Calculated properties

| Compound | Symmetry | System | Method | Remark | Formation energy [eV] |
|---|---|---|---|---|---|
| Hf2Se3Te | P2/m | neutral Se vacancy (site 3 of 3), 24-atom cell, from the pure elements | HSE06+D3(BJ) | doubtful: it includes the strain energy of another functional's geometry | 4.7 |
| Ta₂CSi | P6₃/mmc, No. 194 | neutral C_Si defect, 32-atom cell, chemical potentials of the pure elements | DFT (PBEsol) | - | 2.4 |
| Ta₅WC₆ | C2/m, No. 12 | neutral V_Ta defect (site 2 of 3), 36-atom cell, chemical potentials of the pure elements | PET-OMat-S (machine-learned potential) | - | 3.0 |
| ordered W₀.₅Mo₀.₅S₀.₅Se₁.₅ | P2₁/m, No. 11 | neutral W_Mo defect, 24-atom cell, chemical potentials of the pure elements | DFT-LDA | doubtful: it includes the strain energy of another functional's geometry | 0.4 |
| TiRh₂Sn | I4/mmm, No. 139 | neutral V_Sn defect, 32-atom cell, chemical potentials of the pure elements | DFT (PBEsol) | - | 2.7 |
| Ba₂ScZrO₆ | Fm3̄m, No. 225 | neutral Zrᵢ defect, 30-atom cell, chemical potentials of the pure elements | HSE06 hybrid DFT | doubtful: it includes the strain energy of another functional's geometry | -6.3 |
| ordered Ge₀.₉Si₀.₁ | I4̄, No. 82 | neutral Ge_Si defect, Si-rich limit, 40-atom supercell | r2SCAN+D3(BJ)-ATM | - | 0.0 |
| Ba₂GaNbO₆ | P4/mmm, No. 123 | neutral Nb_Ga defect, 40-atom cell, chemical potentials of the pure elements | r2SCAN-L | doubtful: it includes the strain energy of another functional's geometry | -2.7 |
| Al₄Hf₂ZrC₆ | R3m, No. 160 | neutral V_C defect (site 3 of 6), 52-atom cell, chemical potentials of the pure elements | r2SCAN meta-GGA | - | 1.2 |
| La₂Ir₄CoAs₃ | P4̄m2, No. 115 | neutral As_Ir defect (site 1 of 3), 30-atom cell, chemical potentials of the pure elements | PET-OMat-S (machine-learned potential) | - | 1.4 |
| Mg₂YAg | Cmcm, No. 63 | neutral Bᵢ defect, 32-atom cell, chemical potentials of the pure elements | OFR2 | doubtful: it includes the strain energy of another functional's geometry | 0.8 |
| IrRh₅S₈ | I4̄m2, No. 119 | neutral Rh_S defect (next to 1 Ir and 3 Rh), 28-atom cell, chemical potentials of the pure elements | r2SCAN-L | doubtful: it includes the strain energy of another functional's geometry | 3.1 |